compound  symmetry  functional  spectral width of the hyperbolic regime [eV]  avg. Im ε_inter for λ from 800 to 2500 nm
SrRhGa₄  Cmcm, no. 63  r2SCAN  0.00  53